a-HfO₂ with a surface OH coverage of 6.7 per nm², tetrakis(dimethylamido)hafnium adsorbed on a full inhibitor layer of FC6H4NH2 (bound by FC6H4NH2 + OH* → C6H5NF* + H2O; 3.3 per nm²), less one molecule per cell,, at a gas pressure of 10 Pa, in a 1.19 nm² simulation cell; transition-state theory on rev-vdW-DF2//r2SCAN+rVV10 (remark: not checked against measurements; one patch of a glass that a learned potential made; with estimated vibrations); base-10 logarithm of the equilibrium fractional coverage of the intact adsorbate at 250 °C, without reactions -7.2
clean tungsten (110) surface, reaction MoO2(acac)2 → C10H13MoO6* + H* (by C-H scission; MoO2(acac)2 = bis(acetylacetonato)dioxomolybdenum) at a full inhibitor layer of aniline (bound by aniline → C6H6N* + ½ H2; 2.7 per nm²), less one molecule per cell,, at a gas pressure of 10 Pa, in a 1.48 nm² simulation cell; transition-state theory on r2SCAN+rVV10 (remark: not checked against measurements; with estimated vibrations); E_a(from adsorbed state, 250 °C) in the Arrhenius rate law 0.80 eV; log10 of the pre-exponential factor for the reaction from the adsorbed state in s⁻¹ at 250 °C 13.1; lg(k/s⁻¹) for the reaction starting from the adsorbed state, 250 °C 5.3; lg(k_rev/s⁻¹), T = 250 °C 6.6; lg of the reactive collision probability at the surface at 250 °C 0.0